Computed values

HfNb2Si2C5 in R3m, no. 160 ((0001) in-plane biaxial strain of -4.5%, no out-of-plane cell relaxation) was studied in PBEsol, where its average DOS within approximately ±0.2 eV of the Fermi level equals 0.402 states/eV per atom, its E_strained − E_unstrained equals 80.06 meV atom⁻¹ and its half-trace of the in-plane stress tensor (compression negative) equals -24.20 GPa.

U2CoC2 in I4/mmm, no. 139 was studied in MACE-MPA-0 (machine-learned potential), where its cell volume per atom equals 14 Å³/atom.

Sc3CoGaAl2SnGe in Ima2, no. 46 was studied in r2SCAN, where its ρ_calc equals 5.273 g cm⁻³, its mean nearest-neighbour distance equals 2.598 Å, its a-axis length equals 8.041 Å, its unit-cell edge length b equals 11.73 Å, its unit-cell edge length c equals 6.797 Å and its avg. NN distance at the Co site (9 neighbors) equals 2.568 Å.

ZrPtSi3 in P2/m, no. 10 was studied in r2SCAN+rVV10, where its average DOS within approximately ±0.2 eV of the Fermi level equals 0.241 states/eV per atom.